First-principles data

DFT-r2SCAN run on Ca3Y2TaN6 (space group C2/m) finished: free-carrier plasma frequency = 2.21 eV, root-mean-square Fermi velocity = 2.12 ×10⁵ m/s, resistivity–mean free path product (ρλ) = 24.2 ×10⁻¹⁶ Ω m², ωp,min = 2.17 eV, ħω_p (max) = 2.30 eV, product of bulk resistivity and mean free path (ρ0λ) along the optimal axis = 22.0 ×10⁻¹⁶ Ω m²
DFT-r2SCAN run on Sr2CaAg3 (space group #164) finished: average Bader volume of Sr = 20.9 Å^3, average Bader volume of Ca = 16.3 Å^3, average Bader volume of Ag = 37.0 Å^3
r²SCAN+rVV10 run on Tl2AgBrCl2 (space group #63) finished: computed band gap = 2.34 eV
DFT-r2SCAN run on Mg2Ag9Al4 (space group #164) finished: heat of formation = -0.05 eV/atom
DFT-r2SCAN run on CsLiNpO3 (space group Cmcm) finished: energy above the convex hull = 0.0 meV per atom, cohesion energy = 5.22 eV/atom, ρ_calc = 6.74 g cm⁻³, SOC-corrected formation energy = -2.696 eV/atom
r²SCAN+rVV10 run on Cs3CeBi2S6 (space group #12) finished: main component Vzz of the EFG tensor at Bi = -1.38 ×10²¹ V/m², electric field gradient asymmetry η at the bismuth nucleus = 0.03, modulus of the bismuth nuclear quadrupole coupling e²Qq/h = 14.1 MHz, max. NQR freq. (Bi) = 2.35 MHz
DFT-r2SCAN run on Y4Ni3Ge8 (space group #25) finished: mean ε2 over 800–2500 nm (interband only, no Drude term) = 25
r²SCAN+rVV10 run on Pb2SbBr (space group #166) finished: main component Vzz of the EFG tensor at Br = 1.72 ×10²¹ V/m², electric field gradient asymmetry η at the bromine nucleus = 0.00, modulus of the bromine nuclear quadrupole coupling e²Qq/h = 12.8 MHz, max. NQR freq. (Br) = 6.40 MHz
DFT-r2SCAN run on Na3PdAs3 (space group #12) finished: reflectance at 450 nm = 29 %, reflectance at 550 nm = 30 %, reflectance at 633 nm = 28 %, reflectance at 650 nm = 28 %
DFT-r2SCAN run on ordered Mg0.5Zn1.5Hf (space group #123) finished: V/N = 17.5 Å³/atom
DFT-r2SCAN run on FePd6Au5 (space group #65) finished: magnetic moment at the Fe site = 3.63 Bohr magnetons
DFT-r2SCAN run on Nb4InGeC2 (space group #187) finished: modulus of the germanium nuclear quadrupole coupling e²Qq/h = 66.1 MHz, max. NQR freq. (Ge) = 11.0 MHz, main component Vzz of the EFG tensor at C = 0.00 ×10²¹ V/m²
DFT-HSE06 run on RbAsH2 (space group #59) finished: computed band gap = 2.43 eV
r²SCAN+rVV10 run on K2Y2ZrSe6 (space group #12) finished: energy offset between the first and second valence bands = 0.00 eV
DFT-r2SCAN run on AgNb14O36 (space group Immm) finished: magnetic moment at the Ag site = 0.33 Bohr magnetons
r²SCAN+rVV10 run on HfNb2Se6 (space group C2/m) finished: V/N = 23.1 Å³/atom